Calculated properties

amorphous SiO₂ with 4.1 OH/nm², reaction MoF6 → MoF5* + F* at a full inhibitor layer of (dimethylamino)trimethylsilane (bound by SiMe3(NMe2) + H* → SiC3H9* + C2H7N; 2.8 per nm²), 1.45 nm² periodic slab, gas held at 10 Pa by transition-state theory on r²SCAN+rVV10 (remark: not checked against measurements; from a constrained structure, not a true saddle; includes a rearrangement of the surface; one patch of a glass that a learned potential made; the slab has a lower form; with estimated vibrations) → log10 of the prefactor of the reaction from the adsorbed state in s⁻¹ (400 °C) 12.4, log10 of the rate constant of the reaction from the adsorbed state in s⁻¹ (400 °C) 5.3
bare Ru(0001), reaction Hf(OtBu)4 → Hf(OtBu)3* + OtBu* (Hf(OtBu)4 = tetrakis(tert-butoxo)hafnium), 1.57 nm² cell, gas at 10 Pa by transition-state theory on r²SCAN+rVV10 (remark: this method missed its lab check on sticking probabilities; a lower path may exist; crowded by its periodic images; the saddle may be that of another motion) → log10 of the prefactor of the reaction from the adsorbed state in s⁻¹ (250 °C) 13.6, log10 of the rate constant of the reaction from the adsorbed state in s⁻¹ (250 °C) 9.2
bare W(110), reaction [C4H7O]* + Ru(tmm)(CO)3 → [C4H7O]Ru(tmm)(CO)2* + CO (Ru(tmm)(CO)3 = tricarbonyl(trimethylenemethane)ruthenium) at a full inhibitor layer of butanal (bound by butanal → C4H7O* + ½ H2; 4.0 per nm²), 1.48 nm² cell, gas at 10 Pa by transition-state theory on r²SCAN+rVV10 (remark: not checked against measurements; from a constrained structure, not a true saddle; with estimated vibrations) → log10 of the prefactor of the reaction from the adsorbed state in s⁻¹ (250 °C) 10.3, log10 of the rate constant of the reaction from the adsorbed state in s⁻¹ (250 °C) -17.2